Calculated properties

When CH2 adsorbed on clean cubic TaN(100) (distorted) (molecular adsorption, coverage 0.65 nm⁻²) is calculated with r2SCAN+rVV10 (remark: this method missed its lab check; the thin slab distorts; the surface is metastable, as it has a lower form), the adsorption energy (negative if bound) is -4.17 eV.
We ran r2SCAN+rVV10 on SiH2(NHtBu)2 adsorbed on chlorinated monoclinic HfO2(-111), with 2.3 terminal Cl and 6.9 bridging Cl per nm² (molecular adsorption, coverage 0.76 nm⁻²) (remark: not checked against measurements) and found that its adsorption energy (negative if bound) is -0.68 eV.
We ran ωB97M-V//r2SCAN+rVV10 on SiHCl3 adsorbed on hydroxylated α-Al2O3(0001), with 15.3 bridging OH per nm² (coverage 0.73 per nm², intact) (remark: not checked against measurements) and found that its adsorption energy (negative if bound) is -0.52 eV.
When SiH3CH3 adsorbate on Mo3Si(110), Si-terminated is calculated with RPBE//rev-vdW-DF2 (remark: the same calculation in rev-vdW-DF2 missed its lab check), the adsorption energy (negative if bound) is -0.75 eV and the formation energy (against CH4(g), SiH4(g) and H2(g)) is -0.43 eV.
We ran RPBE//rev-vdW-DF2 on atomic F adsorbed on Ir(111) precovered with 16.5 Si per nm² (1.03 nm² cell) (remark: the same calculation in rev-vdW-DF2 missed its lab check on clean surfaces; the layer has a lower arrangement that the search missed; the layer is metastable) and found that its adsorption energy (negative if bound) is -5.21 eV and its change in adsorption energy from the clean surface (positive if weaker) is -2.03 eV.
When Sn(NMe2)4 adsorbed on amorphous SiO2 with 4.1 OH per nm² (molecular adsorption, coverage 0.69 nm⁻²) is calculated with r2SCAN+rVV10 (remark: this method missed its lab check; one small patch, and a learned potential made the glass; the surface is metastable, as it has a lower form; at best metastable, as a reacted form is lower in r2SCAN+rVV10), the adsorption energy (negative if bound) is -1.61 eV.
When SiI3CH2CHCH2 adsorbed on Si-terminated IrSi(011) (axes b < a < c) is calculated with rev-vdW-DF2 (remark: this method missed its lab check), the adsorption energy (negative if bound) is -1.60 eV and the formation energy (against CH4(g), SiH4(g), HI(g) and H2(g)) is -0.79 eV.
We ran rev-vdW-DF2//r2SCAN+rVV10 on SiF4 on Ge(100)-(2×1) with each dimer atom capped by a single H (molecular adsorption, coverage 0.78 nm⁻²) (remark: not checked against measurements) and found that its adsorption energy (negative if bound) is -0.19 eV.
We ran RPBE on O atom adsorbed on the clean W(110) surface (at an adsorbate coverage of 0.88 per square nanometre) (remark: the same calculation in r2SCAN+rVV10 missed its lab check) and found that its adsorption energy (negative if bound) is -6.75 eV and its adsorption energy (against half a free O2 molecule) is -3.85 eV.
When SiMe3(NHSiMe3) adsorbed on bare α-MoO3(010) (coverage 0.77 per nm², intact) is calculated with rev-vdW-DF2//r2SCAN+rVV10 (remark: not checked against measurements; the gap nearly closes, so it's sensitive to the cell and method), the adsorption energy (negative if bound) is -0.49 eV.
When SiH2(NHtBu)2 adsorbed on Si(100)-(2×1), with one F on each dimer atom (molecular adsorption, coverage 0.42 nm⁻²) is calculated with HSE06-D3//r2SCAN+rVV10 (remark: not checked against measurements), the adsorption energy (negative if bound) is -0.63 eV.
When GaMe3 adsorbed on fluorinated bixbyite In2O3(111), with 3.4 bridging F per nm² (molecular adsorption, coverage 0.56 nm⁻²) is calculated with r2SCAN+rVV10 (remark: not checked against measurements; at best metastable, as a reacted form is lower in r2SCAN+rVV10), the adsorption energy (negative if bound) is -1.41 eV.
When BH3 adsorbed on bare TiN(100) (coverage 0.86 per nm², intact) is calculated with r2SCAN+rVV10 in VASP (remark: this method missed its lab check; counts from the monomer, though the vapour can be largely dimers), the adsorption energy (negative if bound) is -2.49 eV.
We ran HSE06-D3//r2SCAN+rVV10 on AlMe2Cl adsorbed on GaN(0001), with H on three in four of the top Ga atoms (molecular adsorption, coverage 0.95 nm⁻²) (remark: not checked against measurements; the slab has an unscreened polarization field; counts from the monomer, though the vapour can be largely dimers; a bond of the surface opens) and found that its adsorption energy (negative if bound) is -2.08 eV.
When Al(CH3)ClI on the mixed aluminum/scandium-terminated Al3Sc (111) surface is calculated with RPBE//rev-vdW-DF2 (remark: the same calculation in rev-vdW-DF2 missed its lab check; some starts fell apart, so it may be short-lived), the adsorption energy (negative if bound) is -1.08 eV and the formation energy (against Al(s), CH4(g), HCl(g), HI(g) and H2(g)) is -2.40 eV.
When SiH2F2 on the silicon-terminated (021) surface of C49-phase TiSi2 (lattice parameters a < c < b) is calculated with rev-vdW-DF2 (remark: this method missed its lab check; some starts fell apart, so it may be short-lived), the adsorption energy (negative if bound) is -0.22 eV and the formation energy (against HF(g), SiH4(g) and H2(g)) is -2.70 eV.
When RuH2(PF3)4 adsorbed on Ru/Si-terminated CsCl-type RuSi(110) is calculated with r2SCAN+rVV10//rev-vdW-DF2 (remark: the same calculation in rev-vdW-DF2 missed its lab check), the adsorption energy (negative if bound) is -1.14 eV and the formation energy (against Ru(s), HF(g), PH3(g) and H2(g)) is -9.92 eV.
When MoO2Cl2 adsorbed on Mo(110) with an Cl precoverage of 5.3 nm⁻² (periodic surface cell of 1.12 square nanometres) is calculated with rev-vdW-DF2 (remark: this method missed its lab check on clean surfaces; the layer rearranges into a higher form than its reference, and a lower one may exist; an adsorbed state may be short-lived; it may split as it lands), the adsorption energy (negative if bound) is -3.63 eV and the change in adsorption energy from the clean surface (positive if weaker) is 1.36 eV.
When AlClI2 adsorbate on Al3Ti(110), Al-terminated is calculated with optB88-vdW//rev-vdW-DF2 (remark: the same calculation in rev-vdW-DF2 missed its lab check; some starts fell apart, so it may be short-lived), the adsorption energy (negative if bound) is -2.28 eV and the formation energy (against Al(s), HCl(g), HI(g) and H2(g)) is -5.34 eV.
When RuCpEt(CO)2 adsorbed on amorphous Si3N4 with 4.3 NH2 and 4.3 NH per nm² (coverage 0.86 per nm², intact) is calculated with rev-vdW-DF2//r2SCAN+rVV10 (remark: not checked against measurements; one small patch, and a learned potential made the glass; the surface is metastable, as it has a lower form; at best metastable, as a reacted form is lower in r2SCAN+rVV10), the adsorption energy (negative if bound) is -0.71 eV.
When octafluorocyclobutane adsorbed on bare Ti(0001) (coverage 0.84 per nm², intact) is calculated with rev-vdW-DF2 (remark: the same calculation in r2SCAN+rVV10 missed its lab check; the program warned about an electronic state; at best metastable, as a reacted form is lower in r2SCAN+rVV10), the adsorption energy (negative if bound) is -0.24 eV.
We ran RPBE-D3//r2SCAN+rVV10 on acetic acid adsorbed on hydroxylated bixbyite Y2O3(111), with 3.1 bridging OH per nm² (molecular adsorption, coverage 0.52 nm⁻²) (remark: not checked against measurements; at best metastable, as a reacted form is lower in r2SCAN+rVV10) and found that its adsorption energy (negative if bound) is -0.85 eV.
We ran optB88-vdW//rev-vdW-DF2 on SiH3N(CH3)2 adsorbed on Mo/Si-terminated tetragonal MoSi2(110) (remark: the same calculation in rev-vdW-DF2 missed its lab check; some starts fell apart, so it may be short-lived) and found that its adsorption energy (negative if bound) is -1.71 eV and its formation energy (against CH4(g), NH3(g), SiH4(g) and H2(g)) is -0.13 eV.
We ran RPBE//rev-vdW-DF2 on Co(EtCp)2 adsorbed on Al/Co-terminated CoAl(110) precovered with 1.9 CH3CH(CH2)CH3 per nm² (1.6 nm² cell) (remark: the same calculation in rev-vdW-DF2 missed its lab check on clean surfaces; the program warned about an electronic state) and found that its adsorption energy (negative if bound) is 0.52 eV and its change in adsorption energy from the clean surface (positive if weaker) is 0.40 eV.